Crystal & Space group & System & Method & Mean atomic volume [Å^3/atom] \\
\hline
Mo$_2$HfN$_2$ & Immm, orthorhombic & - & PET-OMAD-S (machine-learned potential) & 11.7 \\
Ni$_2$Ru$_5$Si$_4$ & P3m1, trigonal & - & PBEsol & 12.9 \\
C4H6O2 & Fdd2 & at 2 GPa & HSE06+D3 & 8.2 \\
Cu$_2$PbSr$_3$O$_6$ & P$\bar{1}$, triclinic & ordering with P$\bar{1}$ symmetry, 39% of pairs unlike & r2SCAN & 14.6 \\